DFT results

Compound  Symmetry  Theory  Remark  Mixing enthalpy with respect to Pmc21 TiVO₄ and Pmc21 HfVO₄ [meV/atom]
HfTiV2O8  Pm  LDA+U  doubtful: it includes the strain energy of another functional's geometry  0.447